First-principles data

Within r2SCAN meta-GGA, ordered Hf0.5Ti0.5NbCN (space group P3m1) is found to have a mean atomic volume of 10.9 Å^3/atom.
CrB-type calcium monosilicide was studied in DFT (PBEsol) (remark: doubtful), where its average band velocity magnitude at E_F equals 3.435 10⁵ m/s.